Computed values

amorphous phase of InGaZnO$_{4}$ (3 K/ps quench), In atom (bonded to 6 O; 3.19 Å from the defect) at an O vacancy holding one H (charge -1; as H on metal; the missing O was bonded to 2 Ga and 1 Zn; nearest metals Zn at 1.4 Å, Ga at 1.4 Å, Ga at 2.0 Å, Zn at 3.4 Å and Zn at 3.7 Å)
functional: LAK on r²SCAN geometries
remark: such values missed their lab check, which had only other elements; a learned potential made the glass; it may ionize in a larger cell; metals trap two of the electrons, and in HSE06 such forms are almost never as stable as charge +1
¹¹⁵In NQCC (C_Q): -125 MHz